First-principles data

1. orthorhombic AlMoV14 [Cmmm]: DFT-r2SCAN average QTAIM charge of V 0.10 e, average QTAIM charge of Mo -1.09 e, average QTAIM charge of Al -0.29 e
2. monoclinic CdAgK2Br6 [P21/c]: r²SCAN+rVV10 total magnetic moment per atom 0.00 μB per atom